Calculated properties

Calculations on SrCaPb2O6 (space group Pmc21) (wavelength: 248, thickness: 2000, diameter: 50, bias: 3, gap: HSE06, bands: semilocal) with a photodiode's simulation (drift-diffusion, with HSE06's gap and AMSET on r2SCAN's bands) yield a photodiode bandwidth of 1.47 GHz, a quantum efficiency at 248 nm of 100 %, a bandwidth-efficiency product of 1.47 GHz and a saturation current density of 162.8 A/cm².